MoNi₄ (space group I4/m), +1% biaxial strain in the (001) plane by PBE → a-axis lattice constant 5.789 Å, c lattice constant 3.514 Å, ρ_calc 9.328 g cm⁻³, ⟨d_NN⟩ 2.535 Å, shortest Ni–neighbor distance in the first coordination shell 2.534 Å, maximum first-shell Ni–neighbour separation r_max 2.593 Å [experiment: unstrained MoNi4 (β, tetragonal, I4/m): a = 5.683, c = 3.592 Å]
zincblende SiGe, -0.75% biaxial strain in the (001) plane by GW (G0W0@PBE) → computed bandgap energy 0.97 eV [experiment: Si0.5Ge0.5 (alloy, amorphous): optical gap = 1.43 eV (film, hydrogenated a-Si,Ge:H, about 50 at.% Ge, magnetron sputtered, Tauc plot)]
β-Ge3N4 (space group P63/m), +2% biaxial strain in the (0001) plane, other dimensions held by BLYP (remark: doubtful) → hole effective mass (harmonic mean over directions) 4.180 m_0
Ni₃Cu₃Sn₂ (space group Pmm2) by PBE → volume per atom 13.7 Å^3/atom